Simulation summary

- gaseous TaF(OH)⁻, triplet, anion of: fluoro(hydroxo)tantalum: PBE0-D3(BJ)//ωB97X-D3(BJ) (remark: the singlet is spin-contaminated, so the true gap is probably about twice this; a ground state's spin is unsure) E(singlet) − E(triplet) 0.22 eV
- gaseous Ru(acac)⁺, triplet, cation of: (acetylacetonato)ruthenium: B2GP-PLYP-D3(BJ)//ωB97X-D3(BJ) (remark: the singlet is spin-contaminated, so the true gap is probably about twice this) E(singlet) − E(triplet) 0.42 eV
- gaseous Ni(dmamp)⁺, triplet, cation of: (1-dimethylamino-2-methyl-2-propoxo)nickel: r2SCAN-D4//ωB97X-D3(BJ) (remark: the singlet is spin-contaminated, so the true gap may differ much) E(singlet) − E(triplet) 0.30 eV
- gaseous SiI⁻, triplet, anion of: iodosilylidyne radical: PBE0-D3(BJ)//ωB97X-D3(BJ) (remark: the singlet is spin-contaminated, so the true gap is probably about twice this) E(singlet) − E(triplet) 0.22 eV
- gaseous TiFCl, name: chlorofluorotitanium: B2GP-PLYP-D3(BJ)//ωB97X-D3(BJ) (remark: the singlet is spin-contaminated, so the true gap is probably about twice this) E(singlet) − E(triplet) 0.44 eV
- gaseous WBr3⁺, triplet, cation of: tungsten tribromide: PBE0-D3(BJ)//ωB97X-D3(BJ) (remark: the singlet is spin-contaminated, so the true gap may differ much; a ground state's spin is unsure) E(singlet) − E(triplet) 0.16 eV
- gaseous ZrMe⁺, triplet, cation of: methylzirconium: B2GP-PLYP-D3(BJ)//ωB97X-D3(BJ) (remark: the singlet is spin-contaminated, so the true gap is probably about twice this) E(singlet) − E(triplet) 0.21 eV
- gaseous Ru(dmae)⁺, triplet, cation of: (2-dimethylaminoethoxo)ruthenium: r2SCAN-D4//ωB97X-D3(BJ) (remark: the singlet is spin-contaminated, so the true gap is probably about twice this) E(singlet) − E(triplet) 0.26 eV
- gaseous WF(NH2), name: amidofluorotungsten: PBE0-D3(BJ)//ωB97X-D3(BJ) (remark: the singlet is spin-contaminated, so the true gap is probably about twice this; a ground state's spin is unsure) E(singlet) − E(triplet) 0.25 eV
- gaseous TiBr⁻, triplet, anion of: titanium monobromide: B2GP-PLYP-D3(BJ)//ωB97X-D3(BJ) (remark: the singlet is spin-contaminated, so the true gap is probably about twice this) E(singlet) − E(triplet) 0.53 eV
- gaseous TiCl2Br⁻, triplet, anion of: bromodichlorotitanium: r2SCAN-D4//ωB97X-D3(BJ) (remark: the singlet is spin-contaminated, so the true gap is probably about twice this) E(singlet) − E(triplet) 0.26 eV
- gaseous TiMe⁻, triplet, anion of: methyltitanium: PBE0-D3(BJ)//ωB97X-D3(BJ) (remark: the singlet is spin-contaminated, so the true gap is probably about twice this) E(singlet) − E(triplet) 0.45 eV
- gaseous Te(OMe)⁺, triplet, cation of: methoxotellurium: B2GP-PLYP-D3(BJ)//ωB97X-D3(BJ) (remark: the singlet is spin-contaminated, so the true gap is probably about twice this) E(singlet) − E(triplet) 0.30 eV
- gaseous MoCl2(CO)2, name: dicarbonyldichloromolybdenum: ωB97M-V//ωB97X-D3(BJ) (remark: the singlet is spin-contaminated, so the true gap is probably about twice this) E(singlet) − E(triplet) 0.23 eV
- gaseous InS⁺, triplet, cation of: indium monosulfide: r2SCAN-D4//ωB97X-D3(BJ) (remark: the singlet is spin-contaminated, so the true gap is probably about twice this) E(singlet) − E(triplet) 0.25 eV
- gaseous Al(NH3)⁻, triplet, in loosely held pieces, anion of: amminealuminium: B2GP-PLYP-D3(BJ)//ωB97X-D3(BJ) (remark: the singlet is spin-contaminated, so the true gap is probably about twice this) E(singlet) − E(triplet) 0.13 eV
- gaseous Sb(NMe2), name: (dimethylamido)antimony: B2GP-PLYP-D3(BJ)//ωB97X-D3(BJ) (remark: the singlet is spin-contaminated, so the true gap may differ much; a ground state's spin is unsure) E(singlet) − E(triplet) 0.13 eV
- gaseous IrF3(OH)⁻, triplet, anion of: trifluoro(hydroxo)iridium: PBE0-D3(BJ)//ωB97X-D3(BJ) (remark: the singlet is spin-contaminated, so the true gap is probably about twice this) E(singlet) − E(triplet) 0.33 eV
- gaseous MoCpF2⁻, triplet, anion of: (cyclopentadienyl)difluoromolybdenum: r2SCAN-D4//ωB97X-D3(BJ) E(singlet) − E(triplet) 0.30 eV, electronic energy difference E(quintet) − E(triplet) 0.48 eV
- gaseous Ru(iPrCp)⁻, triplet, anion of: (isopropylcyclopentadienyl)ruthenium: ωB97M-V//ωB97X-D3(BJ) (remark: the singlet is spin-contaminated, so the true gap is probably about twice this; a ground state's spin is unsure) E(singlet) − E(triplet) 0.17 eV
- gaseous PdO(OH)⁻, triplet, anion of: hydroxooxopalladium: B2GP-PLYP-D3(BJ)//ωB97X-D3(BJ) (remark: the singlet is spin-contaminated, so the true gap is probably about twice this) E(singlet) − E(triplet) 0.83 eV
- gaseous PtF2, name: platinum difluoride: ωB97M-V//ωB97X-D3(BJ) (remark: the singlet is spin-contaminated, so the true gap is probably about twice this) E(singlet) − E(triplet) 0.37 eV
- gaseous V(OMe)3, name: trimethoxovanadium: B2GP-PLYP-D3(BJ)//ωB97X-D3(BJ) (remark: the singlet is spin-contaminated, so the true gap may differ much) E(singlet) − E(triplet) 0.34 eV
- gaseous Ge2, name: digermanium: B2GP-PLYP-D3(BJ)//ωB97X-D3(BJ) (remark: the singlet is spin-contaminated, so the true gap is probably about twice this) E(singlet) − E(triplet) 0.17 eV